1. HoPtIn in P-62m, (10-10) surface, ending in Ho over Pt: DFT (r2SCAN) electron work function 3.62 eV